Computed values

the reaction WOCl4(g) + CO(g) → W(s) + CO2(g) + 2 Cl2(g) was studied in ωB97M-V with measured sublimation enthalpies (remark: this method missed its lab check), where its heat of reaction at 298 K (ΔH) equals 3.57 eV.
Within r2SCAN ΔSCF on r2SCAN+rVV10 geometries, a surface Al atom (bonded to 3 O, and to N of the adsorbate; 0.2 Å below the adsorbate-free surface's top heavy atom) beside intact adsorbed HNMe2 on Al2O3 (amorphous, bare surface) (coverage 0.90 per nm²) (remark: one small patch, and a learned potential made the glass; its calibration, in a metal, may not carry over) is found to have an Al 2p3/2 binding energy (referenced to the vacuum level of the adsorbate-free surface, calibrated to one measured line) of 79.14 eV.
Ir on Zr's site in monoclinic ZrO2 (P21/c) (net spin 1 μB at charge -2 and 0 μB at charge -3) was studied in HISS + one-dimensional multiphonon theory with HSE06 coupling (remark: one charge is never the lowest (negative U); such values missed their lab check badly, and real capture can be far faster), where its electron-capture cross section of the -2 charge state at 300 K, direct multiphonon process equals 1.3e-18 cm².
Within binary-encounter-Bethe (BEB) theory on G0W0 levels//ωB97X-D3(BJ), gaseous TaF4(OiPr) (name: tetrafluoro(isopropoxo)tantalum) (remark: not checked against measurements) is found to have a peak value of the total electron ionisation cross-section Q_ion of 17.9 Å² and an electron energy at the peak of the ionisation cross section of 97 eV.
Sodium in an interstitial position (Na_i) in zinc-blende indium phosphide (charge +1, no free-carrier scattering, 1e20 defects/cm³) was studied in HSE06 (partly with r2SCAN force constants) + T-matrix and Boltzmann transport (remark: the same calculation in r2SCAN missed its lab check on dopants that give free carriers; the defect's scattering is probably a little low), where its lattice thermal conductivity at 300 K with a boundary scattering length of 20 nm equals 3.78 W/(m·K), its lattice thermal conductivity at 300 K with a boundary scattering length of 100 nm equals 8.95 W/(m·K) and its lattice thermal conductivity at 300 K with a boundary scattering length of 1000 nm equals 21.2 W/(m·K).
F on C's site at the C core of the Lomer edge dislocation in silicon carbide (SiC) (F-43m, #216) (Burgers vector 1/2⟨110⟩, line along ⟨110⟩, glide plane (001), core structure: 5/7 ring, one defect per 12.3 Å of line) was studied in r²SCAN (remark: this method missed its lab check in Si; may be much too strong, as the cell's other dislocations add to the shear; an electronic state is unsure; the crystal between the cell's cores is strongly sheared), where its defect–dislocation interaction energy, attraction counted as positive, Fermi energy 0.34 eV above the valence band edge equals 1.58 eV and its defect–dislocation interaction energy, attraction counted as positive, Fermi energy 1.66 eV above the valence band edge equals 2.77 eV.
Within PBEsol on rescaled RPBE geometries, C trapped at a vacancy in Co (P63/mmc) (ferromagnetic, C next to 5 Co, including the vacancy's formation, C taken from CH4 with release of H2) (remark: not checked against measurements) is found to have a dissolution energy neglecting zero-point vibrations of 3.74 eV and a heat of solution with the ZPE correction calculated in RPBE of 3.19 eV.
The band of the bend of OH bonded to Si (one mode per cell) at the reacting site after the step O-H* + Ir(EtCp)(cod) → O-Ir(cod)* + EtCpH (cod = 1,5-cyclooctadiene) on α-cristobalite SiO2(101) slab bearing 4.9 single silanols (≡Si-OH) per square nanometer of surface (1.6 nm² cell) was studied in r2SCAN+rVV10 (remark: such values missed their lab check in r2SCAN+rVV10; the product may have lower forms), where its vibrational frequency in the harmonic approximation equals 1050 cm⁻¹.
Within r²SCAN, tantalum in an interstitial position (Ta_i) in MgZn3Se4 (P-43m, #215) (an ordered alloy) (remark: the spin is unsure; a lower state may be missing) is found to have an on-site magnetic moment of Ta in the +4 charge state, integrated over the PAW sphere of 0.53 μB, an on-site magnetic moment of Ta in the +3 charge state, integrated over the PAW sphere of 1.24 μB, an on-site magnetic moment of Ta in the +2 charge state, integrated over the PAW sphere of 1.73 μB and an on-site magnetic moment of Ta in the +1 charge state, integrated over the PAW sphere of 1.25 μB.
Within r²SCAN, an O atom (bonded to 3 Ga; 3.73 Å from the defect) at an O vacancy with one H 3.2 Å away (charge -1; as H on metal; the missing O was bonded to 3 Ga; the metals nearest to the vacant site are Ga at 1.6 Å, In at 1.8 Å, Ga at 2.1 Å, Ga at 3.1 Å and Ga at 3.4 Å) in amorphous In-Ga oxide (In:Ga = 1:5) (remark: not checked against measurements; a learned potential made the glass; metals trap two of the electrons, and in HSE06 such forms are almost never as stable as charge +1; without the cell's charged background, about 0.2 eV higher per unit of positive charge; with the core hole its sign may differ) is found to have an initial-state contribution to the O 1s binding energy shift from the average over O atoms in the defect-free film of 0.82 eV and an initial-state oxygen 1s core-electron binding energy minus that of the same atom without the defect of 0.17 eV.
A C atom (bonded to 2 H, C and Al; C-C 1.54 Å, C-Al 2.01 Å) of intact adsorbed AlEt3 on amorphous HfO2 surface with F at an areal density of 6.7 atoms/nm² (coverage 0.84 per nm²) was studied in r2SCAN+rVV10 (remark: one small patch, and a learned potential made the glass; the surface is metastable, as it has a lower form), where its length of the C–H bond equals 1.10 Å and its vertical distance above the highest heavy atom of the adsorbate-free surface equals -0.8 Å.
aqueous [MnBr(H2O)5]⁺ (octahedral, sextet) was studied in B3LYP-D4/C-PCM with no outer waters, where its manganese–bromine bond length equals 2.588 Å, its shortest Mn–O(aqua) bond length equals 2.236 Å and its max. manganese–water bond length r(Mn–Ow) equals 2.254 Å.